First-principles data

| formula | space group | case | method | remark | result |
|---|---|---|---|---|---|
| La3Y2 | R-3m | - | r2SCAN | - | DOS near EF (about ±0.2 eV) 1.389 states/eV per atom |
| rhombohedral Y8SbAs3Te4 | R-3m, no. 166 | neutral missing Y atom (next to 3 As and 3 Te), 32-atom cell, μi = μi(pure element) | PBEsol | - | formation energy 2.74 eV |
| CrTe2I | C2/m | neutral I-on-Te antisite (next to 1 Cr and 2 Te), 24-atom cell, from the pure elements | LDA | doubtful: it includes the strain energy of another functional's geometry | formation energy -0.05 eV |
| tetragonal ordered Zr0.5Ti0.5CuSi2 | P4mm, no. 99 | neutral Si on the Cu site, 32-atom cell, μi = μi(pure element) | r2SCAN | - | formation energy 0.06 eV |
| orthorhombic MnPt3Cu | Cmcm, no. 63 | (001) surface, 7.7 Å thick | r2SCAN+rVV10 | not the ground state | DOS near EF (about ±0.2 eV) 0.635 states/eV per atom; DOS spin polarization near EF 13.49 %; maximum spin magnetic moment on a single atom 4.354 μ_B |
| tetragonal FeCu8 | I4/mmm, no. 139 | (110) surface, 10.7 Å thick | r2SCAN | not the ground state | total magnetic moment per atom 0.35 μB/atom |
| L12 Pt3Sn | Pm-3m, no. 221 | (111) surface, 9.3 Å thick | PET-OMat-S (machine-learned potential) | - | surface energy γ 1.11 J m⁻² |
| monoclinic Y2Sc2AlN5 | C2/m, no. 12 | (110) surface, 12.1 Å thick | HSE06 | - | calculated band-gap energy 1.42 eV |